{"compound": "diamond-cubic germanium", "system": "S_Ge–O_i complex, at the measured lattice, charge +1, Cs symmetry, atom: the defect's O, with 2 Ge as neighbours", "method": "r2SCAN meta-GGA", "remark": "the cell may be too small", "Ge–O–Ge bond angle [°]": 133}